[transition-state theory on optB88-vdW//r2SCAN+rVV10 (no better than guessing on published processes)] non-crystalline MoO3 bearing 4.1 surface OH per nm² as a stand-in for the native oxide of Mo metal in comparison with non-crystalline SiO2 bearing 4.1 surface OH per nm², initial uptake of (ethylcyclopentadienyl)(pyrrolyl)ruthenium with no inhibitor, gas-phase precursor at a pressure of 10 Pa (remark: r2SCAN+rVV10 missed its lab check on sticking probabilities; first steps on ideal surfaces, not a film's selectivity; one patch of a glass that a learned potential made; the slab has a lower form; this approach missed its lab check on selectivity; uptake on SiO2 is rough; uptake on oxidised Mo is rough): log10 of the uptake rate on oxidised Mo over that on SiO2 (150 °C) = 0.0, log10 of the uptake rate on oxidised Mo over that on SiO2 (350 °C) = 2.1